When Ba3CaTe2Se2 (space group Imm2, #44) is calculated with r2SCAN, the harmonic mean of the directional hole effective masses is 0.482 mₑ and the energy relative to the ordered Cmmm structure is -26.06 meV per atom.
When Hf4ZrFe5 (space group P4/mmm) is calculated with HSE06, the formation enthalpy is 0.11 eV atom⁻¹.
When Ba2LaNbO6 (space group C2/m, #12) (+3% shear, axes [010] and [100]) is calculated with HSE06, the calculated lowest direct bandgap is 4.746 eV, the E_strain is 1.484 meV per atom and the shear stress is 1.057 GPa.
We ran r2SCANh on CF2OS (space group P21/c, #14) (under biaxial strain of -1.5% in the (010) plane) and found that its calculated lowest direct bandgap is 4.661 eV.
When Zr2PdNi3Al2 (space group P3m1) is calculated with EAM (force field), the modulus of rigidity (Hill average) is 19.55 GPa, the E_VRH is 55.49 GPa, the single-crystal elastic constant C11 is 132.0 GPa, the single-crystal elastic constant C12 is 115.4 GPa, the single-crystal elastic constant C13 is 88.15 GPa and the single-crystal elastic constant C33 is 188.6 GPa.
We ran PET-OMAD-S (machine-learned potential) on Sr2MgSe3 (space group P-3m1, #164) (using the Sr2MgS3 cell parameters) and found that its K0 is 83 GPa.
When BC2V6 (space group R-3, #148) (under biaxial strain of +0.5% in the (0001) plane) is calculated with PBEsol, the calculated bandgap energy is 0.00 eV.
When IrBO3 (space group R-3c) is calculated with HSE06, the lattice parameter along the a axis is 4.678 angstrom, the c-axis lattice parameter is 14.55 angstrom, the mass per unit volume is 9.068 g/cm³ and the mean nearest-neighbor separation is 1.509 angstrom.